crystal; space group; system; experiment; theory; remark; result
orthorhombic intermetallic Nb₈Ir; Fmmm, #69; (001) surface, 13.7 Å film; -; r2SCAN+SOC; -; computed band gap 0.00 eV
rhombohedral Na₂LaTlI₆ (sodium lanthanum thallium iodide); R3, #146; neutral V(I) center (site 2 of 2), 30-atom cell; -; B1WC; -; "computed widest gap near the Fermi level 2.416 eV; computed gap between filled and empty levels 1.318 eV; net spin moment of the cell 1 μB; largest spin moment on one atom 0.151 μB"
rhombohedral Mn₃FeSi₄ (manganese iron silicide); R3, #146; neutral V(Si) center (next to 1 Fe, 6 Mn and 6 Si), 32-atom cell, from the pure elements; -; SevenNet-0 (machine-learned potential); -; defect formation energy 2.62 eV
triclinic TiVO₃ (titanium vanadium oxide); P1, #1; Zr(Ti) center (site 3 of 4), 1 in 8; -; DFT-r2SCAN; not the ground state; substitution energy -0.24 eV
monoclinic GaAl₄PAs₄; Cm, #8; -; -; DFT-PBEsol; -; energy of formation -0.43 eV/atom
monoclinic In₃Al₂P₃Sb₂; Cm, #8; N(P) center (site 3 of 3), 1 in 9; -; r2SCAN+D3(BJ)+SOC; doubtful: it includes the strain energy of another functional's geometry; substitution energy 0.57 eV
orthorhombic intermetallic Au₃Cu; Pmmn, #59; (100) surface, 11.6 Å film; bulk Au3Cu (ordered L1_2, Pm-3m): band gap 0 eV (metallic, no gap); HSE12s; -; computed band gap 0.00 eV
rhombohedral intermetallic Ti₆Al₇; R-3m, #166; Ge(Al) center (6-fold site), 1 in 28; -; TM; -; density of states within about 0.4 eV of the Fermi level 0.634 states/eV per atom
cubic intermetallic VWMoRu; F-43m, #216; -; -; DFT-PBEsol; -; volume 14.3 Å³/atom
trigonal Hf₂ZrC₂N; P-3m1, #164; (10-10) surface, 5.6 Å film; -; DFT-r2SCAN; -; "mean distance to the nearest neighbour 2.086 Å; distance between the film's outermost nuclei 4.323 Å; shortest distance between two atoms 2.052 Å"
TiTaCo2; P4/mmm; (110) surface, 4.0 Å film; -; MS0; -; density of states within about 0.2 eV of the Fermi level 1.045 states/eV per atom
trigonal intermetallic Sc₃Zn₂Ga; P-3m1, #164; -; -; PET-MAD-S 1.6 (machine-learned potential); -; volume 18.6 Å³/atom